DFT results

Ag5CsNi3 (space group P3) was studied in DFT (r2SCAN), where its volume equals 24 Å³/atom.
Within r2SCAN+rVV10, the (10-11) HgI2 surface (space group P-3m1) is found to have a surface energy of 0.2 J/m2.
HfZn3 (space group R-3m) was studied in DFT (r2SCAN), where its shear modulus equals 38.5 GPa and its Young's modulus equals 104 GPa.
Within DFT (r2SCAN), Zn3ZrO5 (space group Pca21) is found to have a density of 5.87 g/cm³, an energy above competing phases of 27 meV/atom and a cohesive energy of 5.01 eV/atom.
AuBaGaSe3 (space group P4cc) was studied in r2SCAN+rVV10, where its net magnetic moment equals 0.0 μB/atom.
Within r2SCAN+U+rVV10, GeO7W2 (space group P21) is found to have a volume of 11 Å³/atom.
Bi2CoRh (space group Pmm2) was studied in r2SCAN+rVV10 (remark: the magnetic order is undecided), where its net magnetic moment equals 0.5 μB/atom.
CoGeMn2N (space group P4/mmm) was studied in DFT (r2SCAN), where its formation energy equals -0.2 eV/atom.